compound, symmetry, case, functional, remark, work function [eV]
C11b CuHf2(110) surface, -, film thickness 11.0 Å, r2SCAN+rVV10, -, 4.16
Fe2PtNi, Pmmm, "(110) surface, 8.5 Å film", LDA, -, 5.39
Nb2CS2, No. 166, "nanosheet, 1L", r2SCAN, doubtful, 5.73
NiPtSi2(100) surface, No. 31, film thickness 3.5 Å, LDA, -, 5.13
1H-AlCaSi(11-20) surface, -, film thickness 4.2 Å, r2SCAN, -, 3.85
AlCuRu(110) surface, No. 216, film thickness 4.0 Å, r2SCAN, -, 4.24
PtIrSi2(001) surface, No. 11, film thickness 6.1 Å, optB86b-vdW, -, 4.61
PbGe(110) surface, No. 216, film thickness 11.4 Å, PBE, -, 4.30